Calculated properties

When MgPd5Hg2 (I4/mmm) is calculated with HSE06, the computed band gap is 0.00 eV.